When Cu(Zn) in ilmenite ZnSnO3 (1 of 8 replaced) is calculated with PBEsol, the substitution energy is 2.5 eV.